DFT results

Task: estimate the r²SCAN result for DyMg₂Cu₉ (space group P6₃/mmc, #194).
Answer: Dy 5d electron count per atom (filled states) 2.5, occupied Dy 5d band center relative to the Fermi level -2.86 eV, Cu 3d electron count per atom (filled states) 9.8 and occupied Cu 3d band center relative to the Fermi level -3.21 eV

Task: estimate the r2SCAN+rVV10 result for Rb₈Zr₆GeBr₂₀ (space group Fm3̄m, #225).
Answer: Rb 4p electron count per atom (filled states) 6.0, Rb 4p-band center vs. VBM (occupied states) -12.56 eV, Zr 4d electron count per atom (filled states) 2.8, Zr 4d-band center vs. VBM (occupied states) -3.67 eV, Ge 4s electron count per atom (filled states) 1.2 and Ge 4s-band center vs. VBM (occupied states) -10.26 eV

Q: What does r²SCAN give for Au6Zn2In (space group C2/m)?
A: The In 5p electron count per atom (filled states) is 2.6 and the occupied In 5p band center relative to the Fermi level is -4.01 eV.

Task: estimate the r2SCAN+rVV10 result for SrAgTeI (space group R3̄m, #166).
Answer: Ag 4d electron count per atom (filled states) 9.9, Ag 4d-band center vs. VBM (occupied states) -3.69 eV, Te 5s electron count per atom (filled states) 1.8, Te 5s-band center vs. VBM (occupied states) -10.81 eV, Te 5p electron count per atom (filled states) 5.1 and Te 5p-band center vs. VBM (occupied states) -2.22 eV

Q: What does r²SCAN give for ScVZn₄ (space group F4̄3m, #216)?
A: The Sc 3d electron count per atom (filled states) is 2.2, the occupied Sc 3d band center relative to the Fermi level is -1.69 eV, the V 3d electron count per atom (filled states) is 4.1, the occupied V 3d band center relative to the Fermi level is -1.23 eV, the Zn 3d electron count per atom (filled states) is 10 and the occupied Zn 3d band center relative to the Fermi level is -7.52 eV.

Q: What does r²SCAN give for SrHf₂F₁₁ (space group Ibam, #72)?
A: The Hf 5d electron count per atom (filled states) is 1.4, the occupied Hf 5d band center relative to the Fermi level is -2.72 eV, the F 2p electron count per atom (filled states) is 5.5 and the occupied F 2p band center relative to the Fermi level is -1.47 eV.

Q: What does r²SCAN give for K₂RuW₃O₁₂ (space group R3̄m, #166)?
A: The K 3p electron count per atom (filled states) is 6.0, the K 3p-band center vs. VBM (occupied states) is -14.24 eV, the Ru 4d electron count per atom (filled states) is 5.7, the Ru 4d-band center vs. VBM (occupied states) is -4.16 eV, the W 5d electron count per atom (filled states) is 3.1 and the W 5d-band center vs. VBM (occupied states) is -6.33 eV.

Task: estimate the r2SCAN+rVV10 result for C15H13Cl3N4O3S (space group P-1).
Answer: C 2p electron count per atom (filled states) 2.5, C 2p-band center vs. VBM (occupied states) -5.65 eV, H 1s electron count per atom (filled states) 0.6, H 1s-band center vs. VBM (occupied states) -5.97 eV, O 2p electron count per atom (filled states) 4.3 and O 2p-band center vs. VBM (occupied states) -4.74 eV

Task: estimate the r²SCAN result for Tl2RhF5 (space group C2/c).
Answer: F 2p electron count per atom (filled states) 5.6 and F 2p-band center vs. VBM (occupied states) -4.48 eV

Q: What does r²SCAN give for BaPt₂Ga (space group R3̄m, #166)?
A: The Ga 4p electron count per atom (filled states) is 2.4 and the occupied Ga 4p band center relative to the Fermi level is -3.45 eV.

Q: What does r²SCAN give for LiPdF₆ (space group R3̄, #148)?
A: The Pd 4d electron count per atom (filled states) is 7.3, the occupied Pd 4d band center relative to the Fermi level is -4.29 eV, the F 2p electron count per atom (filled states) is 5.5 and the occupied F 2p band center relative to the Fermi level is -2.39 eV.

Q: What does r²SCAN give for La₄Ni₃Rh (space group Pmm2, #25)?
A: The La 5d electron count per atom (filled states) is 2.3, the occupied La 5d band center relative to the Fermi level is -2.06 eV, the La 4f electron count per atom (filled states) is 0.2, the occupied La 4f band center relative to the Fermi level is -1.67 eV, the Ni 3d electron count per atom (filled states) is 8.9 and the occupied Ni 3d band center relative to the Fermi level is -1.76 eV.